DFT results

Compound; Space group; System; Method; Ionization potential (IP) [eV]
LuAlO3; Pnma; (001) surface, 10.2 Å film; HSEsol; 7.25